DFT results

We ran r2SCAN+D3(BJ) on a neutral missing Rb atom in hexagonal RbSnBi (P6_3mc, hexagonal) (24-atom cell, from the pure elements) and found that its formation energy E_f is 1.92 eV.